{"compound": "Ca8Mn15BeP16", "space_group": "P1", "method": "DFT-r2SCAN", "net moment [μB per atom]": 0.12}
{"compound": "Mg15AlTe16", "space_group": "C2/m", "method": "DFT-r2SCAN", "shear modulus [GPa]": 12, "Young's modulus [GPa]": 33}
{"compound": "La2RhTaO7", "space_group": "Imma", "method": "DFT-r2SCAN", "energy of formation [eV per atom]": -2.95}
{"compound": "PaCr4C4", "space_group": "I4/m", "system": "neutral C vacancy, C-rich", "method": "DFT-r2SCAN", "defect formation energy [eV]": 1.70}